DFT results

O adsorbed at 7.2 per nm² on Cl-terminated Ge(111) (one Cl on each top Ge), reaction H2O(g) → O(surface) + H2(g), 1.25 nm² cell
functional: rev-vdW-DF2//r2SCAN+rVV10
remark: r2SCAN+rVV10 missed its lab check on metals; a rebuilt layer, which a real surface needn't reach
mean reaction energy (from zero up to this coverage): 0.29 eV